Within PET-MAD-S 1.6+D3(BJ) (machine-learned potential), rhombohedral Al₃As₅BGa (R3m, #160) (R3m chemical order, 29% hetero-pairs) is found to have a total energy minus that of the R3m configuration in which 14% of pairs are unlike of 10.95 meV atom⁻¹.